Calculated properties

Compound; Symmetry; Case; Theory; Remark; Result
alpha-Al2O3; R-3c; Ag on Al's site, charge -1, spin 1/2, about C1 symmetry, nucleus: O with 3 Al at 1.80 to 1.92 Å and 1 Ag at 2.27 Å, 2.27 Å from the atom with the most spin; PBEsol on HSE06 geometries; -; "Fermi contact hyperfine coupling a_iso of ¹⁷O -13.5 MHz; anisotropic part b of the ¹⁷O hyperfine interaction (A∥ = a_iso + 2b) -9.88 MHz; ¹⁷O nuclear quadrupole coupling e²Qq/h 2.00 MHz; spin density integrated over the atom's Voronoi cell 0.057 electrons"
clean Ge(001)-2×1; -; "band of the wag of SiH2 bonded to Ge and Si (mixed with the twist of SiH2 bonded to Ge and Si; rock of SiH3 bonded to Si; one mode per cell) at the reacting site after the step Si2H6(g) → Si2H5* + H* (at neighbouring atoms of two dimers in one row (bare Ge and bare Ge)), 2.6 nm² cell"; r²SCAN+rVV10; "not checked against measurements; the product may have lower forms"; integrated IR absorption intensity per cell, polarised along the surface normal 17 km/mol
the gas-phase ligand exchange WOF4 + SiH2Cl2 → WH(O)F3 + SiHCl2F; -; -; ωB97M-V//ωB97X-D3(BJ); not checked against measurements; "ΔH_rxn at 298 K -14.2 kJ/mol; reaction free energy ΔG at 100 °C and 1 bar -21.7 kJ/mol; reaction free energy ΔG at 200 °C and 1 bar -23.8 kJ/mol; reaction free energy ΔG at 300 °C and 1 bar -25.9 kJ/mol; reaction free energy ΔG at 400 °C and 1 bar -28.0 kJ/mol"
HfO2:Gd (Pca2₁, 6.25% cation-site substitution, 1.56% of O sites vacant for charge balance); -; clamped to the polar phase's (001) plane at -2% biaxial strain, in its own lowest orientation, one quasi-random Hf30Gd2O63 cell; HSE06 on r²SCAN+rVV10 geometries; "not checked against measurements; 4f levels left out"; "highest occupied level relative to that of the polar Pca2_1 film, aligned at the anions -0.08 eV; ΔE_CBM vs polar Pca21 film (anion alignment) -0.03 eV"
hydroxylated monoclinic-phase ZrO2 (-111), bridging OH density 4.5 per nm²; -; ordered monolayer of the aminosilane C10H17NSi (O-H* + R-SiMe2(NMe2) → O-SiMe2R* + HNMe2, R = phenyl), 2.25 molecules per nm², 1 per cell; BEEF-vdW on rev-vdW-DF2 geometries; "this kind of calculation missed its lab check; such changes were mostly too negative"; work function change upon coating (vacuum level shift, no band bending) -0.45 eV
crystalline BP (F-43m) containing 6.25 C_B impurities per hundred B sites (2.7×10²¹ cm⁻³); -; periodic array of neutral dopants, at the undoped r2SCAN lattice, no spin-orbit coupling; LAK on r²SCAN geometries; not checked against measurements; cell volume times rms matrix element of the dopant potential between conduction states separated by 1.39 Å⁻¹ and lying 0.10 eV from the band edge 65 eV Å³
gaseous Cr(CO)4(NMe3)⁺; -; quartet, cation of: tetracarbonyl(trimethylamine)chromium; r²SCAN-D4//ωB97X-D3(BJ); a ground state's spin is unsure; ΔE_el(quartet → doublet) -0.19 eV
(100)-oriented TiN with 11.2 × 10¹⁴ hydrogen atoms/cm² added to its bare surface; -; recoil ejection of NH3 from the surface, kick along the outward normal to the group NH3 as a whole, which has 1 N-Ti bond to the surface and whose N lies 0.49 Å below the highest atom, 0.71 nm² cell at 0 K, one trajectory after a recoil of 1.129 eV; r²SCAN molecular dynamics; may be off, as the trajectory didn't conserve energy well; maximum atomic displacement in the slab as the NH3 clears the surface 0.26 Å
free-standing (001) slab of monoclinic (P21/c) ZrO2 with 6 cation layers; -; 2×1 cell, bare, doped with 1 Ca for Zr and 1 O vacancy per 54 Å² cell, dopants in the outermost cation layer; r²SCAN+rVV10; not checked against measurements; "average change in bond vectors upon doping, cation layer 1 counted from the surface near the dopants 0.65 Å; average change in bond vectors upon doping, cation layer 2 counted from the surface near the dopants 0.28 Å; average change in bond vectors upon doping, cation layer 3 counted from the surface near the dopants 0.12 Å; average change in bond vectors upon doping, cation layer 4 counted from the surface near the dopants 0.06 Å; average change in bond vectors upon doping, cation layer 5 counted from the surface near the dopants 0.04 Å; average change in bond vectors upon doping, cation layer 6 counted from the surface near the dopants 0.03 Å"
isolated Au(ads) on biaxially strained Ir(111) (ε = −1.5%, compressive); -; -; transition-state theory on PBEsol with r²SCAN+rVV10's prefactor; not checked against measurements; "k_hop per path along the easiest direction (T = 25 °C) 2.1e+09 s⁻¹; k_hop per path along the easiest direction (T = 100 °C) 7.6e+09 s⁻¹; k_hop per path along the easiest direction (T = 250 °C) 3.2e+10 s⁻¹"
Mo-site Au in amorphous Mo2C; -; mean over sites; DFT-r2SCAN; "not checked against measurements; a learned potential made the glass; some hops differ from the host atom's; sites were chosen for an easy hop of the host's atom"; binding energy to a neighboring Mo vacancy (positive = attractive) 0.38 eV
gaseous PF2Br; -; name: bromodifluorophosphine; G0W0@ωB97X-D3(BJ)//ωB97X-D3(BJ); -; "binding energy of occupied level 7 counted down from the HOMO, degenerate levels counted once 18.0 eV; binding energy of occupied level 8 counted down from the HOMO, degenerate levels counted once 19.0 eV"
second transition state in the aqueous cleavage of the Si-N bond of Si(NH2)F2-NHSiH3 (a cluster model of silicon nitride) by two HF; -; "3 further explicit waters, etchant at 1 mol/L, its parts already together, associative path; at this point: Si-F forms and H transfer"; ωB97M-V/SMD//B3LYP-D4; -; "Wiberg bond index (WBI) for the Si-N bond to the departing group 0.77; IAO atomic charge at the Si centre 1.93 e; IAO partial charge of the leaving nitrogen atom -1.18 e; Wiberg index for the partially formed Si-F bond 0.12"
bare, unpassivated (10-10) GaN; -; "S atom (in F3S; bonded to 3 F, and to N of the surface) of reacted SF6 (split into F3S (on N), F (on N) and 2 × F (on Ga)), coverage 1.01 per nm²"; HSE06 ΔSCF on r²SCAN+rVV10 geometries; "not checked against measurements; other products may be lower; less sure, as electrons probably drifted into a level that the hole pulls down"; ΔBE(S 2p3/2) vs. gas-phase SF6 (reference S bonded to 6 F) -6.75 eV
pristine (110) face of RuAl; -; ordered monolayer of the amine C12H27N (R-NH2 → RNH2*, R = dodecyl), 5.32 molecules per nm², 2 per cell; r²SCAN+rVV10 on rev-vdW-DF2 geometries; "not checked against measurements; r2SCAN+rVV10's magnetism here may be an artefact"; "grafting energy per molecule from the vapour onto the ungrafted surface (favourable when negative) -1.95 eV; work function of the bare surface 4.81 eV"
amorphous In-Ga oxide (In:Ga = 1:1); -; "In atom (bonded to 5 O; 3.55 Å from the defect) at an O vacancy (charge +2; the missing O was bonded to 3 Ga; nearest metals Ga at 2.0 Å, Ga at 2.2 Å, Ga at 2.3 Å, Ga at 3.2 Å and In at 3.5 Å)"; DFT-r2SCAN; "such values missed their lab check, which had only other elements; a learned potential made the glass"; "quadrupole coupling constant C_Q of ¹¹⁵In 252 MHz; η_Q 0.75"